amorphous InGaZnO4 (a-InGaZnO4), Zn atom (bonded to 4 O; 3.55 Å from the defect) at an O vacancy (charge 0; the missing O was bonded to 3 In and 1 Zn; nearest metals Zn at 1.6 Å, In at 2.0 Å, In at 2.3 Å, In at 2.5 Å and Zn at 3.0 Å)
functional: r²SCAN
remark: such values missed their lab check; a learned potential made the glass
quadrupole coupling C_Q of ⁶⁷Zn: -12.9 MHz
field-gradient asymmetry η: 0.45